First-principles data

According to r2SCAN+rVV10, Sn(NEtMe)4 adsorbed on bare Cu(111) (molecularly adsorbed at 0.67 per nm²) (remark: partly dissociated, with a bond stretched by over 18%; at best metastable, as a reacted form is lower in r2SCAN+rVV10) has a shortest interfacial Sn-Cu bond, adsorbate Sn to substrate Cu of 2.69 Å, a shortest interfacial N-Cu bond, adsorbate N to substrate Cu of 2.01 Å, a largest change in tin-nitrogen bond length on adsorption of 0.428 Å, a largest change in carbon-nitrogen bond length on adsorption of 0.022 Å and a largest change in carbon-hydrogen bond length on adsorption of -0.013 Å.
At the r2SCAN+rVV10 level, tBuOH adsorbed on amorphous HfO2 with 6.7 OH per nm² (coverage 0.84 per nm², intact) (remark: one small patch, and a learned potential made the glass) shows a shortest interfacial O-Hf bond, adsorbate O to substrate Hf of 2.36 Å and a largest change in carbon-oxygen bond length on adsorption of 0.018 Å.
According to r2SCAN + Boltzmann transport with a constant relaxation time, Ni$_4$Ti$_3$ (space group R$\bar{3}$) (geometry optimized at the r²SCAN level) (remark: this method missed its lab check on Hall coefficients for a constant mean free path) has an ordinary Hall coefficient R$_0$ at 295 K in a weak field parallel to a (negative for electron-like carriers) of 2.08 ×10⁻¹⁰ m³/C, an ordinary Hall coefficient R$_0$ in the low-field limit (T = 295 K, H ∥ c, negative for electrons) of 1.25 ×10⁻¹⁰ m³/C and a directional mean of the ordinary Hall coefficient for ω$_{cτ}$ ≪ 1 at 295 K (R$_H$ < 0 for electrons) of 1.80 ×10⁻¹⁰ m³/C.
According to RPBE//rev-vdW-DF2, the reaction Al(CH3CH(CH2)CH3)2(CH2CHCH2)* → Al(CH3CH(CH2)CH3)2* + CH2CHCH2* on Al/Co-terminated CoAl(110) (remark: this method puts whole depositions too far uphill; a bond is so stretched that an adsorbate may be little more than its pieces; the program warned about an electronic state) has an energy change of the surface reaction, each species adsorbed on its own of -0.18 eV.
At the ωB97M-V//ωB97X-D3(BJ) level, the gas-phase dissociation InMe(NCO)⁻ → In(NCO)⁻ + CH3 (remark: not checked against measurements) shows a 0 K dissociation energy of 2.29 eV.
According to rev-vdW-DF2, SiBr$_3$* on Si-terminated t-WSi$_2$(112) has a shortest bond from adsorbate Si to surface Si of 2.34 Å and a d$_{max}$(Br-Si) within the adsorbate of 2.25 Å.
According to LAK on r2SCAN geometries, a Zn atom (bonded to 4 O; 3.89 Å from the defect) at an O vacancy holding one H (charge -1; as H on metal; the missing O was bonded to 1 Ga and 2 Zn; nearest metals Zn at 1.6 Å, Ga at 1.7 Å, Zn at 2.1 Å, Zn at 2.8 Å and Zn at 3.7 Å) in reduced-density amorphous InGaZnO$_4$ (ρ = 5.24 g cm⁻³) (remark: such values missed their lab check; a learned potential made the glass; it may ionize in a larger cell; metals trap two of the electrons, and in HSE06 such forms are almost never as stable as charge +1; the sign means little, as η is near 1) has a QCC C_Q for Zn-67 of 12.1 MHz.
At the PBEsol level, interstitial B at the 1/2⟨111⟩ screw dislocation in W (space group Im-3m) (Burgers vector 1/2⟨111⟩, line along ⟨111⟩, one defect per 8.2 Å of line) shows a shortest interatomic distance to B in the bulk crystal of 1.97 Å and a Löwdin atomic charge on B (bulk) of -0.84 e.
At the HSE06-D3(BJ)//r2SCAN+rVV10 level, the reaction La* + Al(CH3)3(g) → [1 Al in La's place]* + La(CH3)3(g) at a top La atom (originally bonded to 6 O) on clean (0001)-oriented surface of La$_2$O$_3$ in the hexagonal phase (1.20 nm² surface cell) (remark: not checked against measurements) shows a reaction energy of the conversion of 4.28 eV.
At the rev-vdW-DF2 level, an adlayer of Me-amd on Ni/Si-terminated NiSi(010) (axes b < a < c) (1.16 nm² cell, Me-amd: N,N'-dimethylacetamidinate) shows a work function at an adsorbate density of 0.9 nm⁻² of 3.56 eV, a Δq$_{Bader}$ per adsorbate (mean, negative for electron gain) at 0.9 nm⁻² of -0.88 e, a work function at an adsorbate density of 1.7 nm⁻² of 2.64 eV, a Δq$_{Bader}$ per adsorbate (mean, negative for electron gain) at 1.7 nm⁻² of -0.94 e, a work function at an adsorbate density of 2.6 nm⁻² of 2.42 eV and a Δq$_{Bader}$ per adsorbate (mean, negative for electron gain) at 2.6 nm⁻² of -1.31 e.
According to CCSD(T)//ωB97X-D3(BJ), the gas-phase dissociation PhOMe → Ph + OCH3 (parent molecule: anisole) (remark: not checked against measurements) has a BDE(0 K) of 4.33 eV.
At the HSE06-D3(BJ)//r2SCAN+rVV10 with a CCSD(T) cluster correction level, the reaction SiCl4(g) + H* → SiCl3* + HCl(g) (exchange with a surface group; the two bonds swap partners) at a surface Ge atom on H-covered Ge(111) (1.25 nm² cell) (remark: not checked against measurements) shows an activation barrier relative to the adsorbed state of 2.57 eV, a ΔE‡ measured from the infinitely separated reactants of 2.22 eV, an E$_a$,rev (from adsorbed products) of 2.25 eV and a max(E$_j$ − E$_i$) over all states i and later states j of the reaction path, including the desorbed state of 2.57 eV.
According to r2SCAN+rVV10, a-SiO$_2$ (free OH termination) + 5.5 HF(ads)/nm² in a rearranged geometry (1.45 nm² surface cell) (remark: a rebuilt layer, which a real surface needn't reach; one patch of a glass that a learned potential made) has an average Bader atomic charge before the modification, for lifted surface Si bonded to 2 of the added F of 3.32 e, an average Bader atomic charge after the modification, for lifted surface Si bonded to 2 of the added F of 3.37 e, a d$_{avg}$ of uncleaved silicon–oxygen back bonds before the surface is modified (surface Si subsequently raised and coordinated by 2 added F) of 1.643 Å and a mean bond length after surface treatment for the retained back bonds to oxygen of a lifted surface silicon atom binding 2 added F of 1.605 Å.
At the HSE06 ΔSCF on r2SCAN+rVV10 geometries level, a Zr atom (in C8H24N4Zr; bonded to 4 N, and to Cl of the surface) of reacted Zr(NMe2)4 (split into C6H18ClN3Zr (with Cl from the slab, with no bond to the surface) and C2H6N (on Si)) on dimerized Si(100) (2×1) with a monolayer of Cl, one on each dimer atom (θ = 0.85 nm⁻²) (remark: its lab check passed, but had no case like this; its calibration, in a metal, may not carry over; other products may be lower; less sure for a transition metal in a compound) shows a Zr 3d5/2 binding energy (referenced to the vacuum level of the adsorbate-free surface, calibrated to one measured line) of 185.74 eV.
At the RPBE on PBEsol geometries level, Ge on Mo's site at the 1/2⟨111⟩ edge dislocation in Mo (space group Im-3m) (Burgers vector 1/2⟨111⟩, line along ⟨112⟩, glide plane (110), one defect per 7.7 Å of line) (remark: the same calculation in r2SCAN missed its lab check in other metals) shows a defect–dislocation binding energy, positive for attraction of 0.87 eV.
According to DLPNO-CCSD(T)/CBS//B3LYP-D4 plus ωB97M-V/SMD solvation, the aqueous oxidation of the Si-Si bond of Si(OH)3-SiH3 (a cluster model of silicon) by H2O2 with F⁻ (3 further explicit waters, etchant at 1 mol/L, its parts already together, an alternative to the lowest path found, multistep oxidation) (remark: this method missed its lab check) has an overall free-energy barrier ΔG‡ (25 °C, largest climb from the reactants or any earlier minimum) of 73.4 kJ mol⁻¹.